Hf0.5Zr0.5O2:Ba (Pca2₁, 3.12% cation-site substitution, 1.56% of O sites vacant for charge balance) (film orientation (111), +2% biaxial strain, single quasi-random Zr16Hf15BaO63 supercell, lowest unconstrained path located for switching 32 formula units) was studied in r2SCAN+rVV10 (remark: not checked against measurements; the saddle is unconfirmed), where its polarization reversal barrier equals 25.5 meV per formula unit.